DFT results

transition-state theory on optB88-vdW//r2SCAN+rVV10 run on amorphous SiO2 with 4.1 OH per nm², reaction [C2H3O2]* + Hf(OtBu)4 → OtBu* + [C2H3O2]Hf(OtBu)3 (Hf(OtBu)4 = tetrakis(tert-butoxo)hafnium) at a full inhibitor layer of acetic acid (bound by AcOH + OH* → C2H3O2* + H2O; 3.4 per nm²), 1.45 nm² cell, gas at 10 Pa (remark: not checked against measurements; an unconfirmed saddle; one patch of a glass that a learned potential made; the slab has a lower form; with estimated vibrations) finished: log10 of the net rate per site in s⁻¹ at 150 °C, ignoring competing reactions = -1.1, log10 of the net rate per site in s⁻¹ at 250 °C, ignoring competing reactions = -2.0, log10 of the net rate per site in s⁻¹ at 350 °C, ignoring competing reactions = -2.6
HSE06 on r2SCAN geometries run on low-density amorphous InGaZnO4 (5.53 g/cm³), Zn atom (bonded to 4 O; 2.88 Å from the defect) at interstitial H (charge +1; as a hydroxyl; nearest metals Ga at 2.4 Å, In at 2.7 Å, Ga at 2.8 Å, Zn at 2.9 Å and Ga at 2.9 Å) (remark: such values missed their lab check; a learned potential made the glass) finished: ⁶⁷Zn NQCC (C_Q) = -12.1 MHz
harmonic transition-state theory on optB88-vdW//rev-vdW-DF2 run on the reaction CH2CCC* → CH2C* + C2* on Ru(10-15) (remark: the same calculation in rev-vdW-DF2 missed its lab check on barriers) finished: log10 of the forward rate constant in s⁻¹ at 200 °C = 3.0, log10 of the forward rate constant in s⁻¹ at 300 °C = 4.8, log10 of the forward rate constant in s⁻¹ at 400 °C = 6.0, log10(k_rev/s⁻¹) at 300 °C, per site at unit coverages = -2.6
r2SCAN ΔSCF on r2SCAN+rVV10 geometries run on amorphous Al2O3 bearing 7.2 OH groups per square nanometer, Hf atom (bonded to 10 C and 2 Cl, and to O of the surface) of intact adsorbed HfCp2Cl2, coverage 0.90 × 10¹⁴ cm⁻² (remark: its lab check passed, but had no case like this; one small patch, and a learned potential made the glass; the surface is metastable, as it has a lower form; its calibration, in a metal, may not carry over; less sure for a transition metal in a compound) finished: Hf 4f7/2 binding energy (referenced to the vacuum level of the adsorbate-free surface, calibrated to one measured line) = 21.69 eV
DD-PBE0 on HSE06 geometries run on monoclinic HfO2 (P21/c), C on O's site next to N on O's site, charge 0, spin 1/2, on the O site with 4 Hf at a mean 2.20 Å and the O site with 3 Hf at a mean 2.08 Å, about C1 symmetry, nucleus: Hf with 6 O at 2.02 to 2.36 Å and 1 C at 2.31 Å, 2.31 Å from the atom with the most spin (remark: this charge is never the stable one; the isotropic part lacks core polarization) finished: isotropic hyperfine coupling constant of ¹⁷⁷Hf = -25.8 MHz, dipolar ¹⁷⁷Hf hyperfine coupling constant T (A∥ = a_iso + 2T) = 1.89 MHz
r2SCAN on HSE06 geometries run on diamond cubic elemental silicon, selenium–vacancy pair, charge +1, spin 1/2, about Cs symmetry, nucleus: Se with 3 Si at 2.43 to 2.44 Å, part of the defect, 3.9 Å from the atom with the most spin finished: spin density integrated over the atom's Voronoi cell = 0.009 electrons
r2SCAN + dilute-defect thermodynamics run on Ru2Al3 intermetallic (I4/mmm), aluminum vacancy defect, multiplicity 2, point symmetry D_4h (remark: this method missed its lab check on diffusion in compounds; uses lower magnetic states in which it wasn't relaxed) finished: Arrhenius formation energy at 300 °C at exact stoichiometry = 3.72 eV, effective defect formation energy E_f,eff from the local Arrhenius slope of concentration at 300 °C, off-stoichiometric with 0.2 at.% excess Al = 4.46 eV, effective defect formation energy E_f,eff from the local Arrhenius slope of concentration at 300 °C, off-stoichiometric with 0.2 at.% excess Ru = 2.98 eV